Calculated properties

Task: estimate the ωB97M-V//ωB97X-D3(BJ) result for gaseous SnEt4 (name: tetraethyltin).
Answer: change in cation energy upon geometry optimization from the neutral structure -0.93 eV

Task: estimate the ωB97M-V//ωB97X-D3(BJ) result for gaseous C5F10O (name: perfluoro(3-methyl-2-butanone)).
Answer: change in cation energy upon geometry optimization from the neutral structure -0.50 eV and energy of the optimised anion relative to the vertically formed anion -0.68 eV

Q: What does ωB97M-V//ωB97X-D3(BJ) give for gaseous Y(EtCp) (name: (ethylcyclopentadienyl)yttrium) (remark: a ground state's spin is unsure)?
A: The energy of the optimised, rearranged cation relative to the vertically ionised molecule is -0.22 eV and the energy of the optimised anion relative to the vertically formed anion is -0.02 eV.

Task: estimate the ωB97M-V//ωB97X-D3(BJ) result for gaseous In(NMe2)2 (name: bis(dimethylamido)indium) (remark: a ground state's spin is unsure; spin-contaminated).
Answer: change in cation energy upon geometry optimization from the neutral structure -0.78 eV

Task: estimate the ωB97M-V//ωB97X-D3(BJ) result for gaseous NiF2 (name: nickel difluoride).
Answer: change in cation energy upon geometry optimization from the neutral structure -0.24 eV and energy of the optimised anion relative to the vertically formed anion -0.11 eV

Q: What does ωB97M-V//ωB97X-D3(BJ) give for gaseous PtCp(OH) (name: (cyclopentadienyl)(hydroxo)platinum)?
A: The change in cation energy upon geometry optimization from the neutral structure is -0.81 eV and the energy of the rearranged anion minimum relative to the vertically formed anion is -0.58 eV.

Task: estimate the ωB97M-V//ωB97X-D3(BJ) result for gaseous RuOF2 (name: difluorooxoruthenium) (remark: a ground state's spin is unsure).
Answer: change in cation energy upon geometry optimization from the neutral structure -0.06 eV

Task: estimate the ωB97M-V//ωB97X-D3(BJ) result for gaseous AsH(OH) (name: hydrido(hydroxo)arsenic).
Answer: change in cation energy upon geometry optimization from the neutral structure -0.14 eV and energy of the optimised anion relative to the vertically formed anion -0.29 eV

Task: estimate the ωB97M-V//ωB97X-D3(BJ) result for gaseous BH3(thf) (name: trihydrido(tetrahydrofuran)boron).
Answer: change in cation energy upon geometry optimization from the neutral structure -1.58 eV

Task: estimate the ωB97M-V//ωB97X-D3(BJ) result for gaseous IrO (name: iridium monoxide) (remark: a ground state's spin is unsure).
Answer: change in cation energy upon geometry optimization from the neutral structure 0.00 eV and energy of the optimised anion relative to the vertically formed anion 0.00 eV

Task: estimate the ωB97M-V//ωB97X-D3(BJ) result for gaseous MeCHO (name: acetaldehyde).
Answer: change in cation energy upon geometry optimization from the neutral structure -0.04 eV

Task: estimate the ωB97M-V//ωB97X-D3(BJ) result for gaseous ZnMe(CH2tBu) (name: methyl(neopentyl)zinc).
Answer: change in cation energy upon geometry optimization from the neutral structure -0.52 eV

Task: estimate the ωB97M-V//ωB97X-D3(BJ) result for gaseous c-Si5H10 (name: cyclopentasilane).
Answer: change in cation energy upon geometry optimization from the neutral structure -0.60 eV

Task: estimate the ωB97M-V//ωB97X-D3(BJ) result for gaseous BMe2 (name: dimethylboron).
Answer: change in cation energy upon geometry optimization from the neutral structure -1.27 eV

Q: What does ωB97M-V//ωB97X-D3(BJ) give for gaseous Pt(CO)3 (name: tricarbonylplatinum)?
A: The change in cation energy upon geometry optimization from the neutral structure is -1.08 eV and the energy of the optimised anion relative to the vertically formed anion is -0.14 eV.

Task: estimate the ωB97M-V//ωB97X-D3(BJ) result for gaseous Ir(hfac) (name: (hexafluoroacetylacetonato)iridium).
Answer: change in cation energy upon geometry optimization from the neutral structure -0.07 eV

Task: estimate the ωB97M-V//ωB97X-D3(BJ) result for gaseous RuF(NH2) (name: amidofluororuthenium) (remark: spin-contaminated).
Answer: change in cation energy upon geometry optimization from the neutral structure -0.24 eV

Task: estimate the ωB97M-V//ωB97X-D3(BJ) result for gaseous BMe2(AsH3) (name: (arsine)dimethylboron) (remark: the neutral has a lower form).
Answer: change in cation energy upon geometry optimization from the neutral structure -0.50 eV

Q: What does ωB97M-V//ωB97X-D3(BJ) give for gaseous HfCp(OMe) (name: (cyclopentadienyl)(methoxo)hafnium) (remark: spin-contaminated)?
A: The change in cation energy upon geometry optimization from the neutral structure is -0.33 eV and the energy of the optimised anion relative to the vertically formed anion is -0.02 eV.

Q: What does ωB97M-V//ωB97X-D3(BJ) give for gaseous AsO2Br (name: bromodioxoarsenic)?
A: The change in cation energy upon geometry optimization from the neutral structure is -0.52 eV and the energy of the optimised anion relative to the vertically formed anion is -1.47 eV.

Q: What does ωB97M-V//ωB97X-D3(BJ) give for gaseous AlPhCl (name: chloro(phenyl)aluminium)?
A: The change in cation energy upon geometry optimization from the neutral structure is -0.92 eV and the energy of the optimised anion relative to the vertically formed anion is -0.45 eV.

Q: What does ωB97M-V//ωB97X-D3(BJ) give for gaseous Si(OH)(OEt)2 (name: diethoxo(hydroxo)silicon)?
A: The change in cation energy upon geometry optimization from the neutral structure is -1.60 eV and the energy of the optimised anion relative to the vertically formed anion is -0.95 eV.

Task: estimate the ωB97M-V//ωB97X-D3(BJ) result for gaseous SiH(SH) (name: hydrido(sulfanyl)silicon).
Answer: change in cation energy upon geometry optimization from the neutral structure -0.36 eV and energy of the optimised anion relative to the vertically formed anion -0.15 eV

Task: estimate the ωB97M-V//ωB97X-D3(BJ) result for gaseous SiF2(OMe) (name: difluoro(methoxo)silicon).
Answer: change in cation energy upon geometry optimization from the neutral structure -1.55 eV and energy of the optimised anion relative to the vertically formed anion -0.86 eV

Task: estimate the ωB97M-V//ωB97X-D3(BJ) result for gaseous InH(OiPr) (name: hydrido(isopropoxo)indium).
Answer: change in cation energy upon geometry optimization from the neutral structure -1.05 eV and energy of the optimised anion relative to the vertically formed anion -0.52 eV

Q: What does ωB97M-V//ωB97X-D3(BJ) give for gaseous Si(NMe2)(OMe)2 (name: (dimethylamido)dimethoxosilicon)?
A: The change in cation energy upon geometry optimization from the neutral structure is -1.62 eV and the energy of the optimised anion relative to the vertically formed anion is -0.84 eV.

Task: estimate the ωB97M-V//ωB97X-D3(BJ) result for gaseous SnH2(NCMe) (name: (acetonitrile)dihydridotin).
Answer: change in cation energy upon geometry optimization from the neutral structure -0.51 eV

Q: What does ωB97M-V//ωB97X-D3(BJ) give for gaseous ScH (name: scandium monohydride) (remark: a ground state's spin is unsure; spin-contaminated; not a one-electron transition, so may not be a spectrum's first strong band)?
A: The change in cation energy upon geometry optimization from the neutral structure is 0.00 eV.

Q: What does ωB97M-V//ωB97X-D3(BJ) give for gaseous MgCl(OSiMe3) (name: chloro(trimethylsiloxo)magnesium)?
A: The change in cation energy upon geometry optimization from the neutral structure is -0.78 eV and the energy of the optimised anion relative to the vertically formed anion is -0.47 eV.

Task: estimate the ωB97M-V//ωB97X-D3(BJ) result for gaseous HfCpBr3 (name: tribromo(cyclopentadienyl)hafnium).
Answer: change in cation energy upon geometry optimization from the neutral structure -0.35 eV and energy of the optimised anion relative to the vertically formed anion -0.36 eV

Q: What does ωB97M-V//ωB97X-D3(BJ) give for gaseous ZnMe(SiCl3) (name: methyl(trichlorosilyl)zinc)?
A: The change in cation energy upon geometry optimization from the neutral structure is -0.54 eV.

Q: What does ωB97M-V//ωB97X-D3(BJ) give for gaseous Ge(OH)(Me-amd) (name: (N,N'-dimethylacetamidinato)(hydroxo)germanium)?
A: The change in cation energy upon geometry optimization from the neutral structure is -0.57 eV.